Task: estimate the r2SCAN result for NiP (Cmc21).
Answer: total magnetic moment per atom 0.0 Bohr magnetons per atom

Q: What does VASP (PBEsol) give for GaAs, doped with 10^19.3 cm⁻³ Mg, grown at 500 °C with anion share 0.2 and 10^−1 bar of hydrogen, annealed at 400 °C?
A: The common logarithm of the number of holes per cubic centimeter is 19.30, the base-10 logarithm of the compensating charge per cubic centimeter is 16.14 and the supersaturation (μ − μ_sat) is 0.248 eV.

Q: What does our DFT code (PBEsol) give for HfO2: monoclinic HfO2 with 1 N and 1 O added, in charge state −1, structure 76c8a5?
A: The net change in energy since the start is 0.56 eV.

Q: What does PBEsol give for the Tl primary knock-on atom in InSb strained by −0.9%?
A: The FP formation energy is 2.17 eV.